First-principles data

rVV10 gives SrC2 (P42/mnm, tetragonal) a lowest optical phonon at the zone centre (negative if imaginary) of -75.71 cm⁻¹.

r2SCAN+D3(BJ) predicts that AlSe2 (P-1, triclinic) has a lattice constant a of 3.832 Å, a lattice constant c of 7.724 Å, a density of 3.950 g/cm³, a mean distance to the nearest neighbour of 2.359 Å and a mean distance from Al to its 4 nearest neighbours of 2.416 Å.